Simulation summary

Fe8Au (space group Immm, orthorhombic), spins ferromagnetic by LDA => D(E) averaged from about 0.4 eV below to about 0.4 eV above EF 0.959 states/eV per atom, spin polarization around the Fermi energy -10.34 %, maximum local spin moment 2.481 Bohr magnetons
Ti7CoCu8 (space group Pmm2), +3% uniaxial strain along [001] by WC => D(E) averaged from about 0.4 eV below to about 0.4 eV above EF 0.676 states/eV per atom
Co2Ni2GeSi (space group P4/mmm, tetragonal), on the lattice of Ni2Pd2GeSi by PBEsol => D(E) averaged from about 0.4 eV below to about 0.4 eV above EF 1.011 states/eV per atom, spin polarization around the Fermi energy -25.15 %, maximum local spin moment 0.342 Bohr magnetons
HfMoW2O10 (space group Cm, monoclinic) by PBEsol => D(E) averaged from about 0.4 eV below to about 0.4 eV above EF 0.250 states/eV per atom, spin polarization around the Fermi energy 5.82 %, maximum local spin moment 0.648 Bohr magnetons
Cu2GeTe3 (space group Cc, monoclinic) by PBEsol => D(E) averaged from about 0.4 eV below to about 0.4 eV above EF 0.260 states/eV per atom, energy per atom referenced to the Imm2 atomic arrangement 2.842 meV atom⁻¹
Co6Sn5Al (space group Cmmm, orthorhombic), +2.4% biaxial strain in the (010) plane by PBEsol => D(E) averaged from about 0.4 eV below to about 0.4 eV above EF 0.672 states/eV per atom, spin polarization around the Fermi energy -32.82 %, maximum local spin moment 0.664 Bohr magnetons, strain-induced change in total energy 6.475 meV atom⁻¹, average in-plane stress (σxx + σyy)/2 (tensile > 0) 3.130 GPa
Ag4Co3IrTe8 (space group R-3m, rhombohedral) by r²SCAN+SOC => D(E) averaged from about 0.4 eV below to about 0.4 eV above EF 0.301 states/eV per atom
Mn16GaGe (space group C2/m, monoclinic) by PBEsol => D(E) averaged from about 0.4 eV below to about 0.4 eV above EF 1.237 states/eV per atom, Hill shear modulus 110.1 GPa, polycrystalline Young's modulus (Hill) 290.2 GPa, Poisson's ratio νH in the Hill approximation 0.318, polycrystalline longitudinal sound velocity 6.859 km/s, transverse elastic wave velocity in the polycrystal 3.541 km/s
Fe4Co8SiGe3 (space group Pm-3m, cubic) by r2SCAN => D(E) averaged from about 0.4 eV below to about 0.4 eV above EF 0.315 states/eV per atom, spin polarization around the Fermi energy -1.90 %, maximum local spin moment 3.126 Bohr magnetons
Mn3Fe9NiPt2 (space group Cm) by PBEsol (remark: doubtful) => D(E) averaged from about 0.4 eV below to about 0.4 eV above EF 1.250 states/eV per atom, spin polarization around the Fermi energy -7.65 %, maximum local spin moment 2.527 Bohr magnetons
Ru2PdNi3GeSi2 (space group Ama2), at 6 GPa by PBEsol => D(E) averaged from about 0.4 eV below to about 0.4 eV above EF 0.585 states/eV per atom
Si4CSn2Ge (space group P1), Cm order with 67% unlike pairs by HSE06 => D(E) averaged from about 0.4 eV below to about 0.4 eV above EF 0.138 states/eV per atom